| formula | symmetry | system | theory | remark | result |
|---|---|---|---|---|---|
| Ni1 Tl4 | No. 229 | at 2 GPa | DFT (PBEsol) | doubtful | DOS near EF (about ±0.2 eV) 0.566 states/eV per atom |
| GeZrO4 | Cmmm | - | DFT (PBEsol) | doubtful: it includes the strain energy of another functional's geometry | energy per atom referenced to the P-4m2 structure -143.1 meV/atom |
| C1 Na6 S1 | No. 187 | - | DFT (PBEsol) | - | crystal density 1.792 g/cm3; average nearest-neighbor distance 2.640 Å; unit-cell edge length a 4.772 Å; cell length c 8.553 Å; average nearest-neighbor distance at the 11-coordinate S site 3.073 Å |
| Mo1 N2 Nb1 | No. 25 | - | revTPSS | - | computed Eg 0.00 eV |